The (110) surface of Zr3AuC (Cmcm) (12.9 Å film) was studied in AM05 (remark: doubtful: it includes the strain energy of another functional's geometry), where its surface formation energy equals 2.30 J/m².
Within DFT-HSE06, As substituting for Si (4-fold site) in Ca2Rh4AlSi3 (C222) (1 in 9) is found to have a ΔE_sub of 0.06 eV.
Within MS1, the neutral Sr vacancy (site 1 of 2) in Sr3TaGa2O9 (#164) (30-atom cell) is found to have an average DOS within approximately ±0.4 eV of the Fermi level of 0.604 states/eV per atom.
the (101) Mg2Pd surface (#140) (10.5 Å film) was studied in DFT (LDA), where its average DOS within approximately ±0.2 eV of the Fermi level equals 0.439 states/eV per atom.
Within DFT-PBEsol, Al3PAsSb (#20) is found to have a computed widest gap in the density of states around EF of 1.126 eV and a computed energy of the lowest unoccupied state relative to the highest occupied state of 1.126 eV.
Within DFT (LDA), the (010) surface of In4GaTe3Se2 (R3m) (6.3 Å film) is found to have an average DOS within approximately ±0.2 eV of the Fermi level of 0.218 states/eV per atom.
Within OFR2, In at the Si position in CrB-type yttrium monosilicide (#63) (1 in 16) (remark: doubtful: it includes the strain energy of another functional's geometry) is found to have a ΔE_sub of 0.92 eV.
SrCu (#194) was studied in DFT-PBEsol (remark: doubtful), where its average DOS within approximately ±0.4 eV of the Fermi level equals 0.575 states/eV per atom.
Within HISS+SOC, Ca2PbBr6 (#12) is found to have an average electron effective mass of 1.24 m_e.
A neutral Cu antisite on the Fe site in Ti2FePt2CuAl2 (#115) (32-atom cell) was studied in PBEsol+DMFT, where its maximum long-time d-shell magnetic moment in the paramagnetic phase equals 1.504 μB and its maximum equal-time d-shell moment equals 2.072 μB.
Within DFT-HSE06, Co at the Pd position in Fe3Pd4Ni (#12) (1 in 16) (remark: doubtful: the cell isn't fully relaxed) is found to have an average DOS within approximately ±0.4 eV of the Fermi level of 0.269 states/eV per atom, a spin polarization P close to the Fermi level of -32.08 %, a total spin magnetic moment of the cell of 50.89 μB and a largest atomic spin magnetic moment of 3.620 μB.
ordered Sn0.25Ge0.75Se2 (#5) was studied in SevenNet-l3i5+D3(BJ) (machine-learned potential) (remark: doubtful: it relaxed to a cell whose proportions differ from the given one's by over 8%), where its G_VRH equals 9.87 GPa, its isotropic Young's modulus in the Voigt–Reuss–Hill (VRH) scheme equals 24.96 GPa and its Poisson's ratio (Hill) equals 0.264.
A neutral Ni vacancy (site 1 of 5) in TaNi14Ga (P4/mmm) (32-atom cell) was studied in DFT-r2SCAN, where its mean outward relaxation of the nearest neighbours around the defect equals -0.031 Å and its largest displacement magnitude among host-lattice atoms equals 0.042 Å.
Ca at the Mg position (site 2 of 2) in Mg3Sc9O2 (#164) (1 in 6) was studied in DFT-r2SCAN, where its average DOS within approximately ±0.4 eV of the Fermi level equals 0.996 states/eV per atom.
Within r²SCAN+D3(BJ), the neutral F vacancy in YCuF6 (#148) (32-atom cell, from the pure elements) is found to have a defect formation energy of 2.39 eV.
Within DFT-r2SCAN, Cu at the Ni position in Ni2In3 (#164) (1 in 12) is found to have an average DOS within approximately ±0.4 eV of the Fermi level of 0.317 states/eV per atom.
Ti2VGe6 (#21) was studied in DFT-PBEsol, where its min. optical phonon freq. at Γ (imag. as negative) equals 98.95 cm⁻¹.
the (101) Zr4NiCu surface (#124) (4.0 Å film) was studied in DFT-HSE06, where its average DOS within approximately ±0.2 eV of the Fermi level equals 0.836 states/eV per atom.
Within DFT-PBEsol, Ta substituting for Si (site 3 of 4) in HfSi2C3 (P3m1) (1 in 16) is found to have a total spin magnetic moment of the cell of 1 μB.
The neutral Pt vacancy (site 2 of 3) in NiPt (#10) (36-atom cell, Ni-rich) was studied in PET-OMat-S (machine-learned potential), where its defect formation energy equals 1.50 eV.
The neutral Ge vacancy (3-fold site) in Sr2PdGe2 (#12) (30-atom cell) was studied in DFT-PBEsol, where its average DOS within approximately ±0.4 eV of the Fermi level equals 0.551 states/eV per atom.
Within DFT-PBEsol, HfTiVTa2C5 (#6) is found to have an average DOS within approximately ±0.4 eV of the Fermi level of 0.326 states/eV per atom and an energy of mixing ΔE_mix (reference states: Ti2VTa2C5 and Hf2VTa2C5, both in space group R3m) of 12.47 meV/atom.
TiSn2S6 (#148) was studied in rev-vdW-DF2, where its enthalpy of formation equals -0.75 eV atom⁻¹.
Within r²SCAN+D3(BJ), the (100) surface of SrO2 (Cmcm) (10.3 Å film) is found to have a valence band maximum below the vacuum level of 4.27 eV.
CdGaSbTe (#160) was studied in PET-OMAD-S (machine-learned potential), where its min. optical phonon freq. at Γ (imag. as negative) equals 35.99 cm⁻¹.
the (110) Heusler TaCo2Ga surface (4.2 Å film) was studied in DFT-PBEsol, where its net spin moment equals 0.00 μ_B/atom.
V3B2 (#127) was studied in DFT-PBEsol, where its average DOS within approximately ±0.4 eV of the Fermi level equals 0.395 states/eV per atom.
Within DFT-HSE06, Au substituting for Zn (site 2 of 3) in La2Zn4Al3Si (C222) (1 in 12) is found to have a ΔE_sub of -0.92 eV.
Within DFT-PBEsol, the neutral Sc vacancy in CeScSb (#139) (30-atom cell) is found to have an average DOS within approximately ±0.4 eV of the Fermi level of 3.669 states/eV per atom, a spin polarization P close to the Fermi level of 53.01 %, a total spin magnetic moment of the cell of 13.2 μB and a largest atomic spin magnetic moment of 0.875 μB.
A neutral Pd-on-Zn antisite (site 1 of 5) in Ca2PdZn7 (P-4m2) (30-atom cell) was studied in DFT-r2SCAN (remark: doubtful), where its average DOS within approximately ±0.4 eV of the Fermi level equals 0.386 states/eV per atom.
Nb at the Ti position (next to 1 S and 5 Se) in a sheet of ordered Hf0.6Ti0.4S0.8Se1.2 (1 in 4) was studied in DFT-PBEsol, where its E_vac − EF equals 5.34 eV.
The (101) surface of Hf2Ru (P4/mmm) (12.3 Å film) was studied in HSEsol, where its average DOS within approximately ±0.2 eV of the Fermi level equals 0.551 states/eV per atom.